{"formula": "AlP", "sg": "F4̄3m", "case": "Frank partial bounding an extrinsic stacking fault, Burgers vector 1/3⟨111⟩, line along ⟨110⟩, fault plane (111), lowest core structure found, dipole array with cores 19 Å apart", "xc": "DFT-r2SCAN", "remark": "not checked against measurements", "smallest Al-P bond distance at the P core of the dislocation [Å]": 2.28, "maximum Al–P bond length at the P core [Å]": 2.66, "length of the shortest phosphorus-phosphorus bond at the P core [Å]": 2.19, "largest P–P bond distance at the P core [Å]": 2.25}